DFT results

Calculations on a complex of an aluminum substitutional on hafnium and an yttrium substitutional on hafnium (Al_Hf–Y_Hf) in polar orthorhombic hafnium(IV) oxide (space group Pca2₁) (lowest-energy configuration for each charge state) with r²SCAN (remark: not checked against measurements) yield a lowest principal value of the elastic dipole (positive if it expands the crystal) (charge -2, Fermi level at the valence band top) of 0.9 eV, a middle principal value of the elastic dipole (positive if it expands the crystal) (charge -2, Fermi level at the valence band top) of 4.0 eV and a highest principal value of the elastic dipole (positive if it expands the crystal) (charge -2, Fermi level at the valence band top) of 16.4 eV. Calculations on a complex of a sulfur substitutional on oxygen and sodium at an interstitial site (S_O–Naᵢ) in low quartz (silicon(IV) oxide) (lowest-energy configuration for each charge state) with r²SCAN (remark: the supercell may bias an open shell's anisotropy; not checked against measurements) yield a lowest principal value of the elastic dipole (positive if it expands the crystal) (charge 0) of 4.3 eV, a middle principal value of the elastic dipole (positive if it expands the crystal) (charge 0) of 10.4 eV and a highest principal value of the elastic dipole (positive if it expands the crystal) (charge 0) of 14.9 eV. Calculations on a complex of an yttrium substitutional on aluminum and a zinc substitutional on aluminum (Y_Al–Zn_Al) in w-aluminium nitride (lowest-energy configuration for each charge state) with DD-r2SCAN (remark: not checked against measurements) yield a lowest principal value of the elastic dipole (positive if it expands the crystal) (charge +1, Fermi level at the valence band top) of 19.2 eV, a middle principal value of the elastic dipole (positive if it expands the crystal) (charge +1, Fermi level at the valence band top) of 23.3 eV and a highest principal value of the elastic dipole (positive if it expands the crystal) (charge +1, Fermi level at the valence band top) of 25.0 eV.